Simulation summary

At the PBEsol level, WP2 in C2/m, no. 12 shows an electronic density of states near the Fermi level (within about 0.4 eV) of 0.303 states/eV per atom.
At the r²SCAN level, PdRuSi4 in R-3m, no. 166 (remark: doubtful) shows an electronic density of states near the Fermi level (within about 0.4 eV) of 0.337 states/eV per atom.
At the PBE+D3(BJ) level, V substituting for Ta in TaMoS4 in P-6m2 (1 in 4) shows an electronic density of states near the Fermi level (within about 0.4 eV) of 0.318 states/eV per atom, a spin polarization near the Fermi level of -5.90 %, a net spin magnetic moment per cell of 1.41 μB and a largest atomic spin magnetic moment of 0.801 μB.
According to LDA, a substitutional antimony impurity at the tin site (next to 6 As) in ordered SnAs0.75P0.25 in Pm-3m, no. 221 (1 in every 16 substituted) has an electronic density of states near the Fermi level (within about 0.4 eV) of 0.345 states/eV per atom.
At the WC level, ordered Ba0.5Sr0.5Pb3 in Fm-3m, no. 225 shows an electronic density of states near the Fermi level (within about 0.4 eV) of 0.453 states/eV per atom.
According to PBE+D3(BJ), TiTa2Hf2Se10 in P3m1, no. 156 has an electronic density of states near the Fermi level (within about 0.4 eV) of 0.350 states/eV per atom.
According to PBEsol, neutral antisite niobium on the tantalum sublattice in ordered Ta0.5Nb0.5N in P-6m2, no. 187 (48-atom supercell) has an electronic density of states near the Fermi level (within about 0.4 eV) of 0.191 states/eV per atom.
At the r2SCAN+D3(BJ)-ATM level, a substitutional oxygen impurity at the nitrogen site (site 4 of 4) in Mo3Ta3N4 in P4mm, no. 99 (12.5% O-doped) shows an electronic density of states near the Fermi level (within about 0.4 eV) of 0.308 states/eV per atom.
According to AM05, a neutral zirconium-site vacancy in ordered Zr0.25Ti0.75N in Pm-3m, no. 221 (32-atom supercell) has an electronic density of states near the Fermi level (within about 0.4 eV) of 0.397 states/eV per atom.
According to r²SCAN, Bi substituting for Te (site 3 of 3) in HfSeTe in P3m1 (16.7% Bi) has an electronic density of states near the Fermi level (within about 0.4 eV) of 0.221 states/eV per atom.
At the PBE level, MoN in P6_3/mmc, no. 194 shows an electronic density of states near the Fermi level (within about 0.4 eV) of 0.422 states/eV per atom.
According to vdW-DF, a neutral tungsten-site vacancy (next to 2 Ge and 8 Si) in W3Ge2Si4 in Fmm2, no. 42 (27-atom supercell) has an electronic density of states near the Fermi level (within about 0.4 eV) of 0.192 states/eV per atom.
According to r2SCAN+rVV10, In substituting for Sn in TiSnSe in P3m1 (25% In) has an electronic density of states near the Fermi level (within about 0.4 eV) of 0.612 states/eV per atom.
At the PBE level, a substitutional arsenic impurity at the silicon site (next to 4 Pt, 3 Si and 3 Zr) in PtZrSi2 in Pmn2_1, no. 31 (25% As-doped) shows an electronic density of states near the Fermi level (within about 0.4 eV) of 0.486 states/eV per atom.
At the r²SCAN level, a substitutional aluminum impurity at the silicon site (site 1 of 8) in ordered Ta0.5Nb0.5Si2 in P2, no. 3 (4.17% Al-doped) shows an electronic density of states near the Fermi level (within about 0.4 eV) of 0.289 states/eV per atom.
At the LDA level, a neutral Ag-on-Al antisite in Li2AgAl in F-43m (32-atom cell) shows an electronic density of states near the Fermi level (within about 0.4 eV) of 0.325 states/eV per atom.